ZnO, rhenium substitutional on zinc (Re_Zn), charge +3, spin 1, about C3v symmetry, nucleus: Zn with 4 O at 1.95 to 2.09 Å, 3.46 Å from the atom with the most spin, mean of 3 alike
functional: r2SCAN on HSE06 geometries
remark: the isotropic part lacks core polarization
isotropic hyperfine coupling constant of ⁶⁷Zn: 6.04 MHz
axial component (A∥ − A_iso)/2 of the ⁶⁷Zn hyperfine tensor: 0.45 MHz